Computed values

compound; space group; case; theory; remark; result
rhombohedral GaSbO₃; R3m; at 1.5 GPa; r²SCAN; -; "lattice constant a 5.546 Å; lattice constant c 7.009 Å; density 6.390 g/cm³; mean distance to the nearest neighbour 1.919 Å; mean distance from the Ga site to its 6 nearest neighbours 2.014 Å"
tetragonal CoAg₂SnTe₄; I4̄2m; -; MS0; not the ground state; "density of states within about 0.2 eV of the Fermi level 0.167 states/eV per atom; spin polarisation near the Fermi level -0.24 %; largest spin moment on one atom 2.345 μB"
Ta2Se; P4/nmm; +3% biaxial strain in the (001) plane; r²SCAN+D3(BJ); -; lowest optical phonon at the zone centre (negative if imaginary) 44.21 cm⁻¹
Mg5GaSn; P4/mmm; -; HSE06; -; volume 22 Å³ per atom
hexagonal LaIrAl; P6̄2m; -; PBEsol; -; phonon-limited resistivity at 300 K 86 μΩ cm
cubic ordered Cs₀.₇₅K₀.₂₅H; Pm3̄m; -; HSE06; -; "hole mass (harmonic mean over directions) 0.676 m_e; shear modulus (Hill average) 7.56 GPa; Young's modulus (Hill average) 18.23 GPa; elastic constant C11 23.36 GPa; elastic constant C12 3.83 GPa; elastic constant C44 6.36 GPa"
orthorhombic dicobalt carbide; Pnnm; +2.4% uniaxial strain along [100]; HSE06; -; lowest optical phonon at the zone centre (negative if imaginary) 131.8 cm⁻¹
NaBi2TaO6; R3; +1.5% biaxial strain in the (10-10) plane; SevenNet-l3i5 (machine-learned potential); -; "energy relative to the unstrained cell 1.605 meV/atom; mean in-plane stress, positive in tension 1.125 GPa"
tetragonal In₄GeS₃; I4/mmm; -; r²SCAN+rVV10; -; density of states within about 0.2 eV of the Fermi level 0.250 states/eV per atom
orthorhombic Cs₂TaOBr₃Cl₂; Fmm2; -; HSE06; -; theoretical band gap 3.2 eV
tetragonal ordered Mg₀.₅Cd₀.₅S; P4̄m2; -3.6% biaxial strain in the (001) plane; PBEsol+D3(BJ); -; "energy relative to the unstrained cell 9.358 meV/atom; mean in-plane stress, positive in tension -1.844 GPa"
rhombohedral TlTaF₆; R3̄m; -; GW (G0W0 from HSE06); -; theoretical smallest direct gap 9.399 eV
hexagonal Sc₃RhAl₃Si₂; P6̄2m; -; r²SCAN; -; "density 4.079 g/cm³; mean distance to the nearest neighbour 2.629 Å; lattice constant a 6.591 Å; lattice constant c 4.057 Å; mean distance from the Rh site to its 9 nearest neighbours 2.635 Å"
hexagonal WPd₃; P6₃/mmc; -; PBEsol+DMFT; -; theoretical band gap 0.0 eV
monoclinic Ba₃SiSe₂S₂O; Cm; -; r²SCAN; -; formation energy -2.1 eV per atom
orthorhombic Zr₅Al; Cmmm; -; PBEsol; -; lowest optical phonon at the zone centre (negative if imaginary) 91.92 cm⁻¹